## AlN constrained to the flat-layered hexagonal structure with B (16.7% of total cations) segregated to every second cation layer along [0001], Al₄₀B₈N₄₈ supercell, cell shape and volume relaxed to zero stress
HSE06 on r2SCAN+rVV10 geometries results
remark: this method missed its lab check
theoretical energy band gap (counting any defect levels): 4.36 eV

## wurtzite AlN with Mg on 16.7% of the cation sites and Zr on 16.7% of the cation sites, (0001) film at -1% biaxial strain, one quasi-random Al32Mg8Zr8N48 cell
HSE06 on r2SCAN+rVV10 geometries results
remark: this method missed its lab check
theoretical energy band gap (counting any defect levels): 3.23 eV

## TiO₂ (rutile phase, 8-f.u. supercell, 1 Ti replaced with Si), (001) epilayer with 0% biaxial strain, sp. gr. C2/m
HSE06 on r2SCAN+rVV10 geometries results
remark: not checked against measurements
theoretical energy band gap: 3.43 eV

## polar orthorhombic Hf₀.₅Zr₀.₅O₂ (space group 29) with cation-site Ca at 3.12% and compensating O vacancies on 1.56% of the O sublattice, in-plane cell vectors of the polar phase's (111) plane scaled by -2% biaxial strain, own orientation of lowest energy, one special quasi-random Zr₁₆Hf₁₅CaO₆₃ cell
HSE06 on r2SCAN+rVV10 geometries results
remark: not checked against measurements
theoretical energy band gap (counting any defect levels): 5.18 eV

## polar orthorhombic (Pca21) ZrO2 with Gd on 6.25% of the cation sites and F on 3.12% of the anion sites, stress-free, one quasi-random Zr30Gd2O62F2 cell, uniform polarization reversal with oxygen crossing the cation planes, through Pbcm
HSE06 on r2SCAN+rVV10 geometries results
remark: 4f levels left out
theoretical energy band gap (at the transition state): 5.52 eV

## wz-Al₀.₇₅Sc₀.₂₅N with a cation-site La concentration of 16.7%, (0001) film, +1% biaxial strain, one Al₂₈Sc₁₂La₈N₄₈ SQS, lowest-barrier unconstrained switching path found, 48 f.u.
HSE06 on r2SCAN+rVV10 geometries results
theoretical energy band gap (at the transition state): 3.18 eV

## m-phase HfO₂ (P21/c), uncompensated V_O site fraction 6.25%, Hf₃₂O₆₀ supercell, cell shape and volume relaxed to zero stress
HSE results
remark: not checked against measurements
theoretical energy band gap (counting any defect levels): 1.58 eV

## rs-ZnO with 4.17 cation% Be, fully relaxed Zn₄₆Be₂O₄₈ supercell, one special quasi-random structure
GGA-PBEsol results
remark: the same calculation in HSE06 missed its lab check
theoretical energy band gap (counting any defect levels): 0.96 eV

## Gd-doped tetragonal (P42/nmc) ZrO₂ with Gd on 18.8% of cation sites and compensating vacancies on 4.69% of O sites, fully relaxed Zr₂₆Gd₆O₆₁ supercell, one special quasi-random structure
HSE06 on r2SCAN+rVV10 geometries results
remark: not checked against measurements; nearer to cubic than to tetragonal; 4f levels left out
theoretical energy band gap (counting any defect levels): 5.40 eV

## polar Pca2₁ ZrO₂ with cation-site La and anion-site F fractions of 3.12% and 1.56% respectively, fully relaxed Zr₃₁LaO₆₃F supercell, one special quasi-random structure
GGA-PBEsol results
remark: not checked against measurements
theoretical energy band gap (counting any defect levels): 3.86 eV

## orthorhombic Pca2_1 Hf₀.₅Zr₀.₅O₂ with Gd and Ga on 3.12% and 3.12% of the cation sites and compensating V_O on 1.56% of the O sites, zero external stress, one special quasi-random Hf₁₅Zr₁₅GdGaO₆₃ cell, domain-wall-free switching with interchange of the spacer and polar layers
HSE06 on r2SCAN+rVV10 geometries results
remark: 4f levels left out
theoretical energy band gap (at the transition state): 5.30 eV

## wurtzite AlN alloyed with Mg and Zr at 12.5% and 12.5% of the cation sites, respectively, fully relaxed Al₃₆Mg₆Zr₆N₄₈ supercell, one special quasi-random structure
HSE06 on r2SCAN+rVV10 geometries results
remark: this method missed its lab check
theoretical energy band gap (counting any defect levels): 3.01 eV

## perovskite SrHfO3 with 1 Ta for Hf and 1 N for O in 8 formula units, lowest arrangement found, stress-free, space group P1
DD-PBE0 on r2SCAN+rVV10 geometries results
remark: not checked against measurements
theoretical energy band gap: 5.07 eV

## 5-layer stack of WS2 in AbA CaC BcB CaC AcA stacking, stacking order: bottom → top, anions: uppercase
DFT-LDA results
remark: not checked against measurements
theoretical energy band gap: 0.95 eV

## t-ZrO₂ (space group P42/nmc) co-doped with 3.12% Y and 3.12% Ga on cation sites plus 1.56% compensating V_O per O site, fully relaxed Zr₃₀YGaO₆₃ supercell, one special quasi-random structure
HSE results
remark: not checked against measurements
theoretical energy band gap (counting any defect levels): 5.68 eV

## monoclinic ZrO₂, space group P21/c, doped with beryllium (3.12% of cation sites) and containing 1.56% compensating oxygen vacancies, fully relaxed Zr₃₁BeO₆₃ supercell, one special quasi-random structure
HSE results
remark: not checked against measurements
theoretical energy band gap (counting any defect levels): 5.24 eV